| formula | case | method | remark | net per-cycle Ni growth at 300 °C [atoms/nm²] | net per-cycle Ni growth at 400 °C [atoms/nm²] |
|---|---|---|---|---|---|
| thermal ALD of Ni on Ni(111) using nickelocene followed by N<sub>2</sub>O | doses: 10 Pa for 2 s then 100 Pa for 10 s, with 5 s purges | a mean-field microkinetic model on r2SCAN+rVV10//rev-vdW-DF2 (worse than guessing on published processes) | this model missed its lab check; the model has no sink for the precursor's carbon, so any that stays limits growth; self-limited growth | 2.2 | 2.4 |